DFT results

compound; case; method; remark; result
amorphous InGaZnO_x (In/Ga/Zn molar ratio 2/1/2); O atom (bonded to 2 Ga and 1 Zn at 1.81 to 2.01 Å), defect-free quenched configuration #1; LAK on r²SCAN geometries; "such values missed their lab check; a learned potential made the glass"; oxygen-17 quadrupolar coupling C_Q -4.51 MHz
low-density amorphous InGaZnO4 (5.24 g/cm³); "O atom (bonded to 1 Ga and 3 Zn; 3.36 Å from the defect) at an O vacancy (charge 0; the missing O was bonded to 1 In, 1 Ga and 1 Zn; nearest metals Zn at 1.7 Å, In at 1.7 Å, Ga at 2.8 Å, In at 3.1 Å and Ga at 3.3 Å)"; HSE06 on r²SCAN geometries; "such values missed their lab check; a learned potential made the glass"; oxygen-17 quadrupolar coupling C_Q 1.02 MHz
amorphous In-Zn oxide (In:Zn = 5:1); "O atom (bonded to 1 In and 2 Zn; 1.65 Å from the defect) at interstitial H (charge +1; as a hydroxyl; nearest metals Zn at 2.2 Å, In at 2.5 Å, In at 2.5 Å, Zn at 2.7 Å and In at 2.8 Å)"; r2SCAN; "such values missed their lab check; a learned potential made the glass"; "oxygen-17 quadrupolar coupling C_Q -3.75 MHz; electric field gradient asymmetry parameter 0.62"
amorphous InGaZnO_x (In/Ga/Zn molar ratio 1/4/1); "O atom (bonded to 2 Ga and 2 Zn; 2.44 Å from the defect) at an O vacancy holding one H (charge -1; as H on metal; the missing O was bonded to 3 Ga; nearest metals Ga at 1.8 Å, Ga at 2.0 Å, Ga at 2.3 Å, In at 2.8 Å and Ga at 2.9 Å)"; r2SCAN; "such values missed their lab check; a learned potential made the glass; metals trap two of the electrons, and in HSE06 such forms are almost never as stable as charge +1; includes a lasting rearrangement of the glass"; "oxygen-17 quadrupolar coupling C_Q -2.42 MHz; electric field gradient asymmetry parameter 0.80"
amorphous In-Ga-Zn oxide (In:Ga:Zn = 2:1:1); "O atom (bonded to 2 In, 1 Ga and 1 Zn; 3.95 Å from the defect) at an O vacancy holding two H (charge 0; as two H on metals; the missing O was bonded to 4 In; nearest metals In at 1.9 Å, In at 2.4 Å, In at 2.6 Å, In at 3.5 Å and In at 3.6 Å)"; HSE06 on r²SCAN geometries; "such values missed their lab check; a learned potential made the glass; includes a lasting rearrangement of the glass"; oxygen-17 quadrupolar coupling C_Q 1.19 MHz
amorphous InGaZnO_x (In/Ga/Zn molar ratio 2/2/1); "O atom (bonded to 2 In and 2 Ga; to 1 In, 2 Ga and 1 Zn without the defect; 3.96 Å from the defect) at interstitial H (charge -1; as H on metal; nearest metals Zn at 1.6 Å, In at 2.3 Å, In at 2.6 Å, Ga at 3.4 Å and In at 3.6 Å)"; HSE06 on r²SCAN geometries; "such values missed their lab check; a learned potential made the glass; usually not the lowest form at this charge"; oxygen-17 quadrupolar coupling C_Q 3.11 MHz
amorphous InGaO_x (In/Ga = 3/1); "O atom (bonded to 1 In and 2 Ga; 1.32 Å from the defect) at interstitial H (charge -1; as a hydroxyl; nearest metals Ga at 2.5 Å, Ga at 2.5 Å, In at 2.5 Å, In at 2.6 Å and In at 2.7 Å)"; LAK on r²SCAN geometries; "such values missed their lab check; a learned potential made the glass; metals trap two of the electrons, and in HSE06 such forms are almost never as stable as charge +1"; oxygen-17 quadrupolar coupling C_Q -3.13 MHz
amorphous InZnO_x (In/Zn = 1/5); "O atom (bonded to 1 In and 2 Zn; 3.96 Å from the defect) at an O vacancy (charge +2; the missing O was bonded to 3 In; nearest metals In at 2.1 Å, In at 2.3 Å, In at 2.9 Å, Zn at 2.9 Å and Zn at 3.1 Å)"; HSE06 on r²SCAN geometries; "such values missed their lab check; a learned potential made the glass; includes a lasting rearrangement of the glass"; oxygen-17 quadrupolar coupling C_Q 4.25 MHz
a-Ga2O3; O atom (bonded to 3 Ga at 1.82 to 2.05 Å), defect-free quenched configuration #4; r²SCAN with semicore states; "such values missed their lab check; a learned potential made the glass"; oxygen-17 quadrupolar coupling C_Q 6.38 MHz
amorphous In-Ga-Zn oxide (In:Ga:Zn = 1:1:2); "O atom (bonded to 3 In and 1 Ga; 3.28 Å from the defect) at an O vacancy holding one H (charge -1; as H on metal; the missing O was bonded to 3 In and 1 Zn; nearest metals Zn at 1.9 Å, In at 2.2 Å, In at 2.6 Å, In at 3.1 Å and Zn at 3.7 Å)"; r2SCAN; "such values missed their lab check; a learned potential made the glass; metals trap two of the electrons, and in HSE06 such forms are almost never as stable as charge +1; includes a lasting rearrangement of the glass"; "oxygen-17 quadrupolar coupling C_Q 1.32 MHz; electric field gradient asymmetry parameter 0.62"
amorphous InGaZnO_x (In/Ga/Zn molar ratio 4/1/1); "O atom (bonded to 3 In and 1 Zn; 3.73 Å from the defect) at interstitial H (charge +1; as a hydroxyl; nearest metals Ga at 2.5 Å, In at 2.5 Å, In at 2.5 Å, Zn at 2.7 Å and In at 3.3 Å)"; r2SCAN; "such values missed their lab check; a learned potential made the glass"; "oxygen-17 quadrupolar coupling C_Q 2.98 MHz; electric field gradient asymmetry parameter 0.88"
amorphous InGaZnO_x (In/Ga/Zn molar ratio 1/1/4); "O atom (bonded to 2 In and 1 Zn; 3.92 Å from the defect) at interstitial H (charge +1; as a hydroxyl; nearest metals Zn at 2.3 Å, Zn at 2.4 Å, Zn at 2.5 Å, Zn at 2.6 Å and In at 2.7 Å)"; r2SCAN; "such values missed their lab check; a learned potential made the glass"; "oxygen-17 quadrupolar coupling C_Q 6.04 MHz; electric field gradient asymmetry parameter 0.52"
amorphous GaZnO_x (Ga/Zn = 1/1); "O atom (bonded to 2 Ga and 1 Zn; 3.56 Å from the defect) at interstitial H (charge -1; as H on metal; nearest metals Ga at 1.6 Å, Ga at 2.2 Å, Ga at 3.0 Å, Zn at 3.1 Å and Zn at 3.3 Å)"; HSE06 on r²SCAN geometries; "such values missed their lab check; a learned potential made the glass; usually not the lowest form at this charge"; oxygen-17 quadrupolar coupling C_Q 5.52 MHz
amorphous InGaZnO_x (In/Ga/Zn molar ratio 1/3/6); "O atom (bonded to 1 Ga and 2 Zn; 3.46 Å from the defect) at an O vacancy (charge 0; the missing O was bonded to 2 Ga and 1 Zn; nearest metals Ga at 1.3 Å, Ga at 1.7 Å, Zn at 2.3 Å, Ga at 3.1 Å and Zn at 3.1 Å)"; HSE06 on r²SCAN geometries; "such values missed their lab check; a learned potential made the glass"; oxygen-17 quadrupolar coupling C_Q 5.11 MHz
amorphous GaZnO_x (Ga/Zn = 5/1); "O atom (bonded to 2 Ga and 1 Zn; 3.09 Å from the defect) at an O vacancy holding one H (charge +1; as H on metal; the missing O was bonded to 3 Ga; nearest metals Ga at 2.0 Å, Ga at 2.4 Å, Ga at 2.5 Å, Ga at 3.1 Å and Zn at 3.5 Å)"; r2SCAN; "such values missed their lab check; a learned potential made the glass"; "oxygen-17 quadrupolar coupling C_Q 5.18 MHz; electric field gradient asymmetry parameter 0.70"
amorphous InGaZnO_x (In/Ga/Zn molar ratio 4/2/3); "O atom (bonded to 2 In, 1 Ga and 1 Zn; 3.62 Å from the defect) at interstitial H (charge +1; as a hydroxyl; nearest metals Ga at 2.3 Å, Zn at 2.4 Å, Ga at 2.8 Å, In at 3.1 Å and Zn at 3.2 Å)"; HSE06 on r²SCAN geometries; "such values missed their lab check; a learned potential made the glass"; oxygen-17 quadrupolar coupling C_Q -1.89 MHz
amorphous InGaZnO_x (In/Ga/Zn molar ratio 2/3/1); "O atom (bonded to 2 In and 2 Ga; 2.73 Å from the defect) at interstitial H (charge -1; as H on metal; nearest metals In at 1.8 Å, In at 2.1 Å, Ga at 2.9 Å, In at 3.0 Å and Ga at 3.4 Å)"; r2SCAN; "such values missed their lab check; a learned potential made the glass; usually not the lowest form at this charge"; "oxygen-17 quadrupolar coupling C_Q -2.81 MHz; electric field gradient asymmetry parameter 0.21"
amorphous InGaO_x (In/Ga = 1/1); O atom (bonded to 1 In and 3 Ga at 1.88 to 2.33 Å), defect-free quenched configuration #4; r2SCAN; "such values missed their lab check; a learned potential made the glass; the sign means little, as η is near 1"; "oxygen-17 quadrupolar coupling C_Q -3.20 MHz; electric field gradient asymmetry parameter 0.98"
amorphous InZnO_x (In/Zn = 1/3); "O atom (bonded to 1 In and 3 Zn; 3.36 Å from the defect) at interstitial H (charge +1; as a hydroxyl; nearest metals Zn at 2.5 Å, In at 2.6 Å, Zn at 2.6 Å, Zn at 2.6 Å and Zn at 2.6 Å)"; LAK on r²SCAN geometries; "such values missed their lab check; a learned potential made the glass"; oxygen-17 quadrupolar coupling C_Q -3.16 MHz
amorphous GaZnO_x (Ga/Zn = 1/5); O atom (bonded to 3 Zn at 1.85 to 1.95 Å), defect-free quenched configuration #1; HSE06 on r²SCAN geometries; "such values missed their lab check; a learned potential made the glass"; oxygen-17 quadrupolar coupling C_Q 4.81 MHz
amorphous InGaO_x (In/Ga = 1/5); "O atom (bonded to 3 Ga; 3.99 Å from the defect) at an O vacancy (charge +2; the missing O was bonded to 3 Ga; nearest metals Ga at 2.1 Å, Ga at 2.6 Å, Ga at 2.7 Å, Ga at 3.1 Å and Ga at 3.4 Å)"; LAK on r²SCAN geometries; "such values missed their lab check; a learned potential made the glass; includes a lasting rearrangement of the glass"; oxygen-17 quadrupolar coupling C_Q 4.31 MHz
amorphous InGaZnO_x (In/Ga/Zn molar ratio 3/1/2); "O atom (bonded to 2 In and 1 Ga; 2.78 Å from the defect) at an O vacancy (charge +2; the missing O was bonded to 4 In; nearest metals In at 2.0 Å, In at 2.3 Å, In at 2.4 Å, In at 2.4 Å and Ga at 3.3 Å)"; HSE06 on r²SCAN geometries; "such values missed their lab check; a learned potential made the glass; includes a lasting rearrangement of the glass"; oxygen-17 quadrupolar coupling C_Q 5.43 MHz
amorphous InGaZnO_x (In/Ga/Zn molar ratio 3/2/1); "O atom (bonded to 2 In and 1 Ga; to 2 In and 2 Ga without the defect; 2.56 Å from the defect) at an O vacancy (charge +2; the missing O was bonded to 4 In; nearest metals In at 2.4 Å, In at 2.6 Å, In at 2.6 Å, In at 2.7 Å and Ga at 3.8 Å)"; HSE06 on r²SCAN geometries; "such values missed their lab check; a learned potential made the glass"; oxygen-17 quadrupolar coupling C_Q 4.97 MHz
amorphous InZnO_x (In/Zn = 1/1); "O atom (bonded to 2 In and 2 Zn; 3.33 Å from the defect) at interstitial H (charge -1; as a hydroxyl; nearest metals Zn at 2.0 Å, In at 2.4 Å, In at 2.7 Å, In at 2.7 Å and In at 3.0 Å)"; HSE06 on r²SCAN geometries; "such values missed their lab check; a learned potential made the glass; metals trap two of the electrons, and in HSE06 such forms are almost never as stable as charge +1"; oxygen-17 quadrupolar coupling C_Q -1.76 MHz